DFT results

Crystal & System & Functional & Remark & Result \\
\hline
4H-SiC & lithium replacing carbon, 4H, C k site, -1 charge state, off-center Li, resembling a vacancy–interstitial pair, free-carrier scattering neglected, defect concentration 1×10²⁰ cm⁻³ & HSE06 (partly with r2SCAN force constants) + T-matrix and Boltzmann transport & the same calculation in r2SCAN missed its lab check on dopants that give free carriers; the defect's scattering is probably a little low; from a small supercell, whose images affect the defect strongly & mean phonon-defect scattering rate (2 THz) 0.39 ns⁻¹; mean phonon-defect scattering rate (3 THz) 2.1 ns⁻¹; mean phonon-defect scattering rate (4 THz) 7.7 ns⁻¹; mean phonon-defect scattering rate (6 THz) 85 ns⁻¹; mean phonon-defect scattering rate (8 THz) 200 ns⁻¹; mean phonon-defect scattering rate (12 THz) 200 ns⁻¹ \\
otherwise clean silicon (001)-(2×1) surface & reaction CH3* + H* → CH4(g) (recombinative desorption) at facing atoms of two dimer rows (Si-CH3 and Si-H), 2.36 nm² surface cell & rev-vdW-DF2//r2SCAN+rVV10 & r2SCAN+rVV10 missed its lab check on barriers; a bare dimer is flat rather than buckled in some state; a state with two lone dangling bonds may have a lower, spin-polarized form & activation barrier 2.62 eV; reverse barrier (from the adsorbed products) 1.27 eV \\
solid C10H32Si6 (SMILES C[SiH]1[Si](C)(C)[Si](C)(C)[SiH](C)[Si](C)(C)[Si]1(C)C) & crystal of discrete molecules packed in P21/c, 2 f.u. in the primitive cell & rev-vdW-DF2 & this method missed its lab check on differences between like compounds; this functional's sublimation energies depend on the pseudopotentials & static sublimation energy (no vibrations) 110.5 kJ/mol; sublimation enthalpy at 298 K 106.3 kJ/mol; energy to separate the crystal into unrelaxed molecules 113.9 kJ/mol; energy change of a free molecule on relaxing from its shape in the crystal -3.5 kJ/mol \\
amorphous SiO$_{2}$ surface bearing 4.1 OH groups per nm² & (ethylcyclopentadienyl)(pyrrolyl)ruthenium adsorbed on a full inhibitor layer of acetic acid (bound by AcOH + OH* → C2H3O2* + H2O; 3.4 per nm²), 1.45 nm² supercell & transition-state theory on rev-vdW-DF2//r2SCAN+rVV10 & not checked against measurements; one patch of a glass that a learned potential made; the slab has a lower form; with estimated vibrations & Arrhenius activation energy of molecular desorption (250 °C) 0.51 eV; log10 of the rate constant of molecular desorption in s⁻¹ (150 °C) 11.8; log10 of the rate constant of molecular desorption in s⁻¹ (250 °C) 13.0 \\
gaseous InI2 & name: indium diiodide & ωB97X-D3(BJ) & - & In-I distance (center to ligand) 2.649 Å; I-In-I angle 120 degrees \\
layered hexagonal (held flat) Al0.75Sc0.25N with Ge on 18.8% of the cation sites and compensating vacancies on 6.25% of the cation sites & stress-free, one quasi-random Al24Sc12Ge9N48 cell & DFT-r2SCAN & not checked against measurements & energy relative to the wurtzite phase 166.9 meV per formula unit \\
dissociation of adsorbed O$_{2}$ into 2 O adatoms on Ir(111) at an acetylacetonate coverage of 1.9 nm⁻² & 1.61 nm² cell, acac: acetylacetonate & optB88-vdW//rev-vdW-DF2 & the same calculation in rev-vdW-DF2 missed its lab check on clean surfaces' barriers; the barrier may be too high, as the path starts above the reactants' lowest state; any barrier to entering the layer is left out & energy of the transition state relative to the gas-phase reactant -1.61 eV \\
amorphous multicomponent oxide with In, Ga and Zn cations in a mole ratio of 4:2:3 & O atom (bonded to 1 In, 1 Ga and 1 Zn; 2.78 Å from the defect) at interstitial H (charge -1; as a hydroxyl; nearest metals Zn at 2.3 Å, Ga at 2.3 Å, Zn at 2.6 Å, Zn at 2.7 Å and In at 2.7 Å) & HSE06 on r2SCAN geometries & such values missed their lab check; a learned potential made the glass; metals trap two of the electrons, and in HSE06 such forms are almost never as stable as charge +1 & quadrupole coupling C_Q of ¹⁷O 5.07 MHz \\
IrO$_{2}$(OH)$_{2}$(g) dissociating to IrO$_{2}$(OH)(g) and OH(g) & - & B2GP-PLYP-D3(BJ)//ωB97X-D3(BJ) & not checked against measurements & bond dissociation energy at 0 K 1.35 eV \\
intermediate in the gas-phase ligand-exchange reaction MoF$_{6}$ + Al(CH$_{3}$)$_{2}$Cl → MoClF$_{5}$ + Al(CH$_{3}$)$_{2}$F & singlet spin state, old bonds retained alongside the new & ωB97X-D3(BJ) & - & Mo-F distance (bond that the reaction breaks) 2.10 Å; Mo-F Mayer bond order (bond that the reaction breaks) 0.43; Al-Cl distance (bond that the reaction breaks) 2.31 Å; Al-Cl Mayer bond order (bond that the reaction breaks) 0.54; Mo-Cl distance (bond that the reaction forms) 2.55 Å; Mo-Cl Mayer bond order (bond that the reaction forms) 0.77 \\
reactant complex of the gas-phase reaction Al(CH3CH(CH3)O)(CH3)2 + HOSiH2OSiH2OH → Al(OSiH2OSiH2OH)(CH3)2 + CH3CH(CH3)OH & singlet; path: proton relay through the neighboring OH; second reactant: a molecular model of a pair of neighbouring silanols; surface modeled: silica & ωB97X-D3(BJ) & - & entropy at 298 K and 1 bar relative to the separated reactants -222.1 J/(mol K); total Hirshfeld charge on the first reactant's atoms -0.12 e \\
the reaction CH3C(C)CH* → CH3CC* + CH* on Al-terminated RuAl(100) & - & r2SCAN+rVV10//rev-vdW-DF2 & not checked against measurements & reaction energy (each species adsorbed separately) 0.99 eV \\